Computed values

HISS run on Co2Ta2SiGe (space group Pm) finished: cell volume per atom = 13.9 A^3/atom
HSE06 run on RhC6N6H3 (space group P-31m) finished: volumetric mass density = 1.969 g/cc, mean distance to the closest neighbouring atom = 1.223 Å, cell length a = 6.714 Å, length of lattice vector c = 5.662 Å, average of the 6 shortest interatomic distances from the Rh site = 2.002 Å [observed: a = 6.56, c = 5.89 Å (trigonal)]
MACE-MPA-0 (machine-learned potential) run on K2Ag2TiS4 (space group C2) finished: maximum zone-centre vibrational frequency of the computational cell = 454.7 cm^-1, total energy with respect to the C222 configuration with 100% unlike-atom pairs = 81.92 meV per atom
M05-2X run on C6H2Cl4 (space group P21/c) finished: calculated electronic band gap = 7.12 eV
PBEsol+DMFT run on YMnPdGe2 (space group I-4m2) finished: calculated electronic band gap = 0.00 eV
HSE06 run on Al5Co6Ti (space group Cmmm) finished: ΔE_f = -0.43 eV/atom
optPBE-vdW run on BiSb3Se3 (space group R-3m) finished: N(E) within ~0.4 eV of E_F = 0.110 states/eV per atom
PBEsol run on Pt2Co (space group I41/amd), magnetic ordering: ferromagnetic finished: N(E) within ~0.4 eV of E_F = 1.159 states/eV per atom, electron spin polarization in an energy window around E_F = -43.10 %, largest local spin magnetic moment μ_spin = 1.894 Bohr magnetons